Computed values

cubic Ti₃BPb (space group #221) by DFT-PBEsol (remark: without LO-TO splitting) -> top optical phonon 667 cm⁻¹